Al₆C₃SeS₂, slab model of the (101̄0) surface, about 10 Å thick ({11-20} on the underlying hexagonal axes)
functional: HSE06@PBE
VBM depth below vacuum: 5.3 eV